First-principles data

monoclinic La<sub>4</sub>GaSb (C2/c) by BLYP => heat of formation -0.56 eV/atom
CaC2-type yttrium dicarbide, (001) facet, 6.1 Å thick by DFT-LDA => work function φ 4.66 eV
orthorhombic Zr<sub>6</sub>Ti<sub>10</sub>PN<sub>15</sub> (C222) by HSE06 hybrid DFT => electronic density of states near the Fermi level (within about 0.4 eV) 0.339 states/eV per atom
orthorhombic SrYAuSe<sub>3</sub> (Cmcm), Lu replacing Y, Lu doping level: 25% by DD-r2SCANH+SOC => calculated largest gap near E<sub>F</sub> 2.261 eV, calculated HOMO-LUMO energy gap ΔE<sub>HL</sub> 2.261 eV
orthorhombic CoPt<sub>2</sub>Ni (Pmm2), (110) facet, 4.3 Å thick by r2SCAN meta-GGA => average nearest-neighbor distance ⟨d<sub>NN</sub>⟩ 2.511 Å, z<sub>max</sub> − z<sub>min</sub> of the slab's atomic positions 2.243 Å, shortest interatomic distance 2.461 Å
hexagonal ScZrSnC (P-6m2), (11-20) facet, 6.7 Å thick by DFT-LDA (remark: doubtful: it includes the strain energy of another functional's geometry) => surface formation energy 2.01 J/m²
orthorhombic MnAu<sub>3</sub> (Fmmm), neutral vacant Au site (site 2 of 3), 32-atom supercell by PBEsol+DMFT => largest paramagnetic-state d-shell local moment at long times 3.991 μB, largest instantaneous d-shell moment m<sub>inst</sub> 4.062 μB
MgCdZn4O6 (P3), neutral Mg-on-Zn antisite (site 1 of 2), 36-atom cell by r2SCAN meta-GGA => average displacement of first-nearest-neighbor atoms away from the defect site -0.007 Å, displacement d<sub>max</sub> of the most displaced host atom 0.018 Å